{"compound": "ordered Hf₀.₅Zr₀.₅O₂", "space_group": "Pc", "system": "(C_O–v_O) defect complex, polar orthorhombic phase, Hf and Zr in alternate (001) planes, charge +3, spin 1/2, on the O site with 1 Hf and 2 Zr at a mean 2.11 Å and the O site with 2 Hf and 1 Zr at a mean 2.11 Å, about C1 symmetry, nucleus: O with 2 Hf at 2.13 to 2.28 Å and 2 Zr at 2.16 to 2.22 Å, 2.69 Å from the atom with the most spin", "method": "DD-PBE0 on HSE06 geometries", "¹⁷O A_iso [MHz]": -5.79, "¹⁷O anisotropic HFCC A_aniso (A∥ = A_iso + 2A_aniso) [MHz]": -5.65, "CQ(¹⁷O) [MHz]": -0.69, "spin-up minus spin-down electron count in the atom's Voronoi cell [electrons]": 0.039}
{"compound": "ZnO", "system": "C_O, charge -1, spin 1/2, about C1 symmetry, nucleus: O with 4 Zn at 1.96 to 2.04 Å, 3.19 Å from the atom with the most spin", "method": "DFT-HSE06", "¹⁷O A_iso [MHz]": -25.7, "¹⁷O anisotropic HFCC A_aniso (A∥ = A_iso + 2A_aniso) [MHz]": -5.89, "CQ(¹⁷O) [MHz]": -0.24, "EFG asymmetry parameter η": 0.12, "spin-up minus spin-down electron count in the atom's Voronoi cell [electrons]": 0.037, "site-projected net spin of s character (PAW sphere) [electrons]": 0.003}
{"compound": "baddeleyite-type HfO₂", "system": "C_O, charge +3, spin 1/2, on the O site with 3 Hf at a mean 2.08 Å, about C1 symmetry, nucleus: O with 4 Hf at 2.12 to 2.28 Å, 2.52 Å from the atom with the most spin", "method": "r2SCAN on HSE06 geometries", "remark": "in a test radical the isotropic part was over 25% off the all-electron value", "¹⁷O A_iso [MHz]": -15.2, "¹⁷O anisotropic HFCC A_aniso (A∥ = A_iso + 2A_aniso) [MHz]": -3.55}
{"compound": "α-quartz SiO₂", "system": "Ptᵢ, charge +1, spin 1/2, about C2 symmetry, nucleus: O with 2 Si at 1.61 to 1.63 Å, 2.67 Å from the atom with the most spin, mean of 2 alike", "method": "r2SCAN on HSE06 geometries", "remark": "in a test radical the isotropic part was over 25% off the all-electron value", "¹⁷O A_iso [MHz]": -22.2, "¹⁷O anisotropic HFCC A_aniso (A∥ = A_iso + 2A_aniso) [MHz]": -3.33}
{"compound": "InGaZnO4", "space_group": "P2/m", "system": "Os on Ga's site, Ga and Zn ordered in rows, charge +2, spin 1/2, about Cs symmetry, nucleus: O with 1 Os at 1.82 Å, 1 Ga at 2.01 Å and 1 Zn at 2.15 Å, 1.82 Å from the atom with the most spin, mean of 2 alike", "method": "PBEsol on HSE06 geometries", "¹⁷O A_iso [MHz]": -2.87, "¹⁷O anisotropic HFCC A_aniso (A∥ = A_iso + 2A_aniso) [MHz]": -19.9, "CQ(¹⁷O) [MHz]": 6.45, "spin-up minus spin-down electron count in the atom's Voronoi cell [electrons]": 0.118}
{"compound": "α-Al₂O₃", "system": "Fe_Al, charge -1, spin 2, about C1 symmetry, nucleus: O with 3 Al at 1.82 to 1.94 Å and 1 Fe at 1.95 Å, 1.95 Å from the atom with the most spin", "method": "PBEsol on HSE06 geometries", "¹⁷O A_iso [MHz]": -9.14, "¹⁷O anisotropic HFCC A_aniso (A∥ = A_iso + 2A_aniso) [MHz]": -1.90, "CQ(¹⁷O) [MHz]": 1.91, "spin-up minus spin-down electron count in the atom's Voronoi cell [electrons]": 0.099}
{"compound": "anatase (TiO₂)", "system": "(Al_Ti–v_O) defect complex, charge +2, spin 1/2, about C1 symmetry, nucleus: O with 3 Ti at 1.93 to 1.99 Å, 2.71 Å from the atom with the most spin", "method": "DFT-HSE06", "remark": "the defect's images may have set the spin's place", "¹⁷O A_iso [MHz]": -9.04, "¹⁷O anisotropic HFCC A_aniso (A∥ = A_iso + 2A_aniso) [MHz]": -6.69, "CQ(¹⁷O) [MHz]": -1.19, "EFG asymmetry parameter η": 0.76, "spin-up minus spin-down electron count in the atom's Voronoi cell [electrons]": 0.038, "site-projected net spin of s character (PAW sphere) [electrons]": 0.001}
{"compound": "zircon-type HfSiO₄", "system": "N_O, charge 0, spin 1/2, about Cs symmetry, nucleus: O with 1 Si at 1.62 Å and 2 Hf at 2.11 to 2.28 Å, 2.85 Å from the atom with the most spin, mean of 2 alike", "method": "DFT-HSE06", "¹⁷O A_iso [MHz]": -2.44, "¹⁷O anisotropic HFCC A_aniso (A∥ = A_iso + 2A_aniso) [MHz]": -1.70, "CQ(¹⁷O) [MHz]": -2.88, "EFG asymmetry parameter η": 0.87, "spin-up minus spin-down electron count in the atom's Voronoi cell [electrons]": 0.008, "site-projected net spin of p character (PAW sphere) [electrons]": 0.007}
{"compound": "tetragonal SrTiO3", "space_group": "I4/mcm", "system": "Al on Ti's site, charge +1, spin 1, about C1 symmetry, nucleus: O with 2 Ti at 1.96 Å and 2 Sr at 2.62 to 2.71 Å, 2.71 Å from the atom with the most spin, mean of 2 alike", "method": "DD-PBE0 on HSE06 geometries", "remark": "some of the distortion may be the host's own", "¹⁷O A_iso [MHz]": -4.16, "¹⁷O anisotropic HFCC A_aniso (A∥ = A_iso + 2A_aniso) [MHz]": -5.65, "CQ(¹⁷O) [MHz]": -1.49, "spin-up minus spin-down electron count in the atom's Voronoi cell [electrons]": 0.066}
{"compound": "monoclinic ZrO2", "space_group": "P21/c", "system": "vacancy of O next to a vacancy of Zr, charge -1, spin 1/2, on the O site with 3 Zr at a mean 2.09 Å, about C1 symmetry, nucleus: O with 4 Zr at 2.16 to 2.29 Å, 2.76 Å from the atom with the most spin", "method": "r2SCAN on HSE06 geometries", "remark": "this charge is never the stable one; in a test radical the isotropic part was over 25% off the all-electron value", "¹⁷O A_iso [MHz]": -6.51, "¹⁷O anisotropic HFCC A_aniso (A∥ = A_iso + 2A_aniso) [MHz]": -4.01}
{"compound": "rutile GeO₂", "space_group": "P4₂/mnm", "system": "v_Ge, charge 0, spin 1, about Cs symmetry, nucleus: O with 1 O at 1.23 Å and 2 Ge at 2.13 to 2.17 Å, 1.23 Å from the atom with the most spin", "method": "DFT-HSE06", "remark": "a lower, rearranged state exists; the state is in doubt; the ground state is unsure", "¹⁷O A_iso [MHz]": -21.2, "¹⁷O anisotropic HFCC A_aniso (A∥ = A_iso + 2A_aniso) [MHz]": 23.3, "CQ(¹⁷O) [MHz]": -12.3, "EFG asymmetry parameter η": 0.53, "spin-up minus spin-down electron count in the atom's Voronoi cell [electrons]": 0.489, "site-projected net spin of s character (PAW sphere) [electrons]": 0.007}
{"compound": "beta-Ga₂O₃", "system": "Cu_Ga, charge -1, spin 1/2, on the Ga site with 6 O at a mean 2.00 Å, about C1 symmetry, nucleus: O with 2 Ga at 1.82 Å and 1 Cu at 1.95 Å, 1.95 Å from the atom with the most spin", "method": "PBEsol on HSE06 geometries", "¹⁷O A_iso [MHz]": -67.8, "¹⁷O anisotropic HFCC A_aniso (A∥ = A_iso + 2A_aniso) [MHz]": -11.6, "CQ(¹⁷O) [MHz]": 7.11, "spin-up minus spin-down electron count in the atom's Voronoi cell [electrons]": 0.074}
{"compound": "Si2N2O", "space_group": "Cmc21", "system": "F on O's site next to interstitial H, charge -1, spin 1/2, about Cs symmetry, nucleus: O with 2 Si at 1.62 Å, 3.32 Å from the atom with the most spin", "method": "DD-PBE0 on HSE06 geometries", "remark": "this charge is never the stable one", "¹⁷O A_iso [MHz]": -5.79, "¹⁷O anisotropic HFCC A_aniso (A∥ = A_iso + 2A_aniso) [MHz]": -1.88, "CQ(¹⁷O) [MHz]": -5.28, "spin-up minus spin-down electron count in the atom's Voronoi cell [electrons]": 0.027}
{"compound": "MgO", "system": "(v_Mg–Hᵢ) defect complex, charge +1, spin 1, about Cs symmetry, nucleus: O with 5 Mg at 2.12 to 2.23 Å, 2.96 Å from the atom with the most spin", "method": "DFT-HSE06", "remark": "HSE06, which gave the structure, may spread the hole too far", "¹⁷O A_iso [MHz]": -21.1, "¹⁷O anisotropic HFCC A_aniso (A∥ = A_iso + 2A_aniso) [MHz]": -53.3, "CQ(¹⁷O) [MHz]": -13.5, "EFG asymmetry parameter η": 0.03, "spin-up minus spin-down electron count in the atom's Voronoi cell [electrons]": 0.716, "site-projected net spin of s character (PAW sphere) [electrons]": 0.011}